| formula | symmetry | system | theory | remark | result |
|---|---|---|---|---|---|
| K2AgRhH6 | P-3m1 | - | WC | - | G_VRH 13.05 GPa; Hill-averaged Young's modulus 33.47 GPa; elastic stiffness constant C11 38.95 GPa; elastic stiffness constant C12 12.69 GPa; elastic stiffness constant C13 2.21 GPa |
| Ti3Mo2Cu | P4/mmm | - | HSE06 | - | formation enthalpy -0.05 eV/atom |
| TiTaN2 | Pmmn | on the lattice of TiMoN2 | PBEsol | - | EPC constant λ 0.336; conduction-electron mean free path at 300 K 7.589 nm |
| orthorhombic AgHSe | Aem2 | (100) biaxial strain, ε = +1% | rVV10 | - | lowest zone-center optical phonon frequency (negative if imaginary) 47.60 1/cm |
| monoclinic MoNb₃W₂ | P2/m | under uniaxial strain of +2.25% in the [001] direction | PET-OMat-S (machine-learned potential) | - | strain energy 4.396 meV atom⁻¹; uniaxial tensile stress (negative in compression) 3.587 GPa |
| Al3Ga5C2O8 | P1 | - | PBEsol | - | aggregate shear-wave velocity V_S 3.789 km s⁻¹; elastic-constant Debye temperature T_D 532.3 K |
| cubic Ag₃Cu | Pm3̄m | - | EAM (force field) | - | lowest zone-center optical phonon frequency (negative if imaginary) 112.7 1/cm |
| orthorhombic C₄Nb₂TiW | Pmm2 | - | SCAN+rVV10 | - | mean density of states in a window of roughly ±0.2 eV centred on E_F 0.493 states/eV per atom |
| tetragonal C₂GeSnTa₂ | I4̄m2 | - | LDA | - | lowest zone-center optical phonon frequency (negative if imaginary) -66.07 1/cm |
| Ge2As2Te5 | P-3m1 | -0.8% biaxial strain in the (10-10) plane | r2SCAN+rVV10 | - | strain energy 0.890 meV atom⁻¹; half-trace of the in-plane stress tensor (compression negative) -0.656 GPa |
| trigonal Mo₅Ta | P3̄m1 | - | r2SCAN | - | unit-cell parameter a 4.493 Å; lattice constant c 5.481 Å; ρ_calc 11.45 g/cm3; mean nearest-neighbour distance 2.733 Å |
| tetragonal CuGa₂Rh₄Y | P4/mmm | - | HSE06 | - | mean density of states in a window of roughly ±0.2 eV centred on E_F 0.301 states/eV per atom |
| orthorhombic AlMo₂ | Fmmm | - | LDA (VWN) | - | mean density of states in a window of roughly ±0.2 eV centred on E_F 0.654 states/eV per atom; average Fermi velocity 5.340 10⁵ m/s |
| triclinic Ge₃S₄Se₄Si | P1 | - | rVV10 | doubtful | directionally averaged hole effective mass (harmonic mean) 1.102 m0 |
| SrYInSnO6 | R3 | - | r2SCAN | - | ε_s 12.7 |
| tetragonal NiPtW | I4mm | - | MACE-MPA-0 (machine-learned potential) | - | lowest zone-center optical phonon frequency (negative if imaginary) 93.74 1/cm |
| hexagonal B₈ScV₃ | P6/mmm | - | PET-OMat-S (machine-learned potential) | - | volume 8.3 Å³ per atom |
| triclinic C₂CuN₂O₂ | P1̄ | - | r2SCAN+D4 | not the ground state | total magnetic moment per atom 0.14 μB/atom |
| tetragonal AlGaN₃Sc | I4mm | - | PET-MAD-S 1.6+D3(BJ) (machine-learned potential) | - | bulk elastic modulus 232 GPa |
| hexagonal CCsFO₃Sn | P6̄m2 | - | r2SCAN | - | conduction-band effective mass 0.59 m0 |
| orthorhombic SiTa | Cmcm | - | r2SCAN | - | formation enthalpy -0.44 eV/atom |
| trigonal HfMn₂O₆ | P3̄1m | - | r2SCAN+rVV10 | not the ground state | calculated band gap E_g 2.17 eV |
| tetragonal AgInSn₂ | P4/mmm | - | LDA | - | volume 22.9 Å³ per atom |
| orthorhombic GeHfO₈Si₂ | Cmm2 | - | HSE06 | doubtful: it includes the strain energy of another functional's geometry | formation enthalpy -2.64 eV/atom |